Simulation summary

With DFT-r2SCAN, we obtain for Y11Ni4Zn9 (space group Cmmm) a mean Bader charge (Y) of 1.46 e, a mean Bader charge (Ni) of -1.42 e and a mean Bader charge (Zn) of -1.16 e. Calculations on CoPmLi₂H₈ (space group P3̄m1, #164) with r2SCAN shifted to the HSE06 gap (remark: 4f levels left out) yield a calculated onset above band gap of 0.71 eV, an onset of direct absorption at 10 per μm of 2.90 eV, a direct absorption at 589 nm of 0.00 per μm and an efficiency of an ideal solar cell 0.5 μm thick by direct absorption of 5.2 %.